Calculated properties

HfTlSe2 in P-3m1 by r²SCAN+rVV10 -> bulk modulus 44 GPa
Sc5O5N in Cm by Meep, on r²SCAN -> wire-grid extinction ratio at 193 nm 20.9 dB, wire-grid transmittance at 193 nm 31 %
TaMn2Se6 in C2/m by r²SCAN+U -> shear modulus 16 GPa, Young's modulus 40 GPa
SnCdCu2Te3S in Cm by r²SCAN+rVV10 -> shear modulus 21 GPa, Young's modulus 56 GPa
AlMnNi2 (110) in Fm-3m by r²SCAN -> surface energy 1.89 J/m²
LaBS3 in Pna21 by Boltzmann equation in r²SCAN -> share of the lattice thermal conductivity that is tunnelling between modes at 300 K by the Boltzmann equation in r2SCAN 11.00 %, ratio of the best direction's lattice thermal conductivity to the worst's at 300 K by the Boltzmann equation in r2SCAN 1.88, lattice thermal conductivity in its worst direction at 300 K by the Boltzmann equation in r2SCAN 1.14 W/(m K), mean width of the phonons, as a share of their frequency, at 300 K by the Boltzmann equation in r2SCAN 2.30 %, mean lattice thermal conductivity in r2SCAN at 300 K 1.64 W/(m K)
Ni4Sr3As4 in C2/m by r²SCAN -> density 6.21 g/cm³, energy above competing phases 42 meV/atom, cohesive energy 4.00 eV/atom, states at Fermi level 0.61 per eV per atom
Mn2TmO6 in P-31m by r²SCAN (remark: 4f moments left out) -> magnetic moment 0.56 μB per atom
V2ScO6 in P1 by r²SCAN+U -> magnetic moment 0.11 μB per atom
InAc3S6 in Cmc21 by r²SCAN+rVV10 -> bulk modulus 58 GPa
rhombohedral PbNb2O6 in R3m by r²SCANh -> theoretical band gap 3.93 eV
Al2Ti3O in P4132, temperature: 300 by PBEsol -> share of the heat-carrying phonons' scattering that is by four-phonon collisions at 300 K by the Boltzmann equation in PBEsol 3.0 %, free path beyond which half of the heat is carried at 300 K by the Boltzmann equation in PBEsol 56.9 nm
potassium plumbate in Cmc21 by AMSET (on r²SCAN's bands) -> mobility of electrons in the photodiode 23.2 cm²/(V s), mobility of holes in the photodiode 0.3 cm²/(V s)
copper titanate in P-1 by r²SCAN+U -> free path beyond which half of the heat is carried at 300 K by the Boltzmann equation in r2SCAN+U 46.0 nm, share of the heat-carrying phonons' scattering that is by four-phonon collisions at 300 K by the Boltzmann equation in r2SCAN+U 11.0 %
Ca4Al2Si2O11 in C2 by r²SCAN -> formation energy -3.29 eV per atom
Pb2YSbO6 in Fm-3m by HSE06 -> theoretical band gap 3.61 eV
BeCu2GeTe4 in I-42m, temperature: 300 by Boltzmann equation in r²SCAN -> mean width of the phonons, as a share of their frequency, in r2SCAN at 300 K 1.0 %, share of the lattice thermal conductivity that is tunnelling between modes at 300 K by the Boltzmann equation in r2SCAN 0.60 %
ZnNdSbO in P4/nmm, temperature: 300, grain: 20, mass of: Sb, mass: 74.9 by Boltzmann equation in r²SCAN, with Sb's mass set to 74.9 -> mean lattice thermal conductivity in grains of 20 nm at 300 K by the Boltzmann equation in r2SCAN, with one element's mass changed 1.96 W/(m K)
ZnBe3Se4 in R3m by r²SCAN -> magnetic moment 0.00 μB per atom
NbCsTe3 in P63mc by r²SCAN+rVV10 -> magnetic moment 0.00 μB per atom
Th4CuSe3 in I4/mmm by r²SCAN+rVV10 -> bulk modulus 102 GPa
Sn2Ba in P-3m1 by rev-vdW-DF2 -> formation energy -0.66 eV per atom
La6P5 in C2/m by r²SCAN -> density 4.98 g/cm³, energy above competing phases -15 meV/atom, cohesive energy 5.36 eV/atom, states at Fermi level 0.42 per eV per atom
LiSi2N3 in Cmc21 by r²SCAN with independent particles and G0W0's gap -> Abbe number 61.0, spread of the onset of absorption between polarisations 0.05 eV, electronic permittivity by independent particles 3.63, limiting solar efficiency of a film 500 nm thick 0.0 %, absorption coefficient at 589 nm 0.00 per μm